First-principles data

- Nb4SiTe4 [No. 55]: PBEsol cell volume per atom 25.9 A^3/atom
- La5IrIn2 [Pbam]: r²SCAN+rVV10 cell volume per atom 31.7 A^3/atom
- Ta4MoFe [No. 164]: r2SCAN mean interband contribution to Im ε between 800 and 2500 nm 67.5, mean absorption cross section per unit volume of a small sphere in water at wavelengths from 700 to 1350 nm 3.3 μm² per μm³, mean absorption cross section per unit volume of a small sphere in water at wavelengths from 400 to 700 nm 12.5 μm² per μm³
- β-Al2TiO5 [No. 63]: PBE0 formation energy from the elements -3.17 eV atom⁻¹; vs measured: formation enthalpy -2625.5 kJ/mol (298 K)
- LiNdOTe [P4/nmm]: r²SCAN+rVV10 ρ_calc 5.94 g/cm³
- ZnCrF5 [No. 2]: r²SCAN+U cell volume per atom 12.1 A^3/atom
- La2ZnO4 [No. 138]: HSE06 theoretical lowest direct bandgap 3.26 eV, ρ_calc 6.87 g/cm³, energy relative to competing phases 89 meV per atom
- ScO2 [No. 12]: r²SCAN with independent particles and HSE06's gap Abbe number 40.9, polarization anisotropy of the absorption onset 0.07 eV, high-frequency dielectric constant ε_∞ in the independent-particle approximation 4.06, theoretical maximum solar cell efficiency for a film 500 nm thick 0.0 %, absorption coefficient at 589 nm 0.00 per μm
- Pd2NbAl (110) surface [No. 123]: r2SCAN workfunction 4.43 eV
- LaCu2In2 [No. 12]: PBEsol modulus of rigidity 22 GPa, Young modulus 62 GPa
- RbCaF3 [Pm-3m]: r2SCAN ρ_calc 3.45 g/cm³, energy relative to competing phases -8 meV per atom, cohesive energy 4.80 eV atom⁻¹; vs measured: density 3.429 g/cm³ (cubic perovskite, 298 K, X-ray density)
- AuGaSn [No. 187]: r2SCAN ρ_calc 10.01 g/cm³, energy relative to competing phases 126 meV per atom, cohesive energy 3.21 eV atom⁻¹, electronic density of states at the Fermi level N(E_F) 0.39 per eV per atom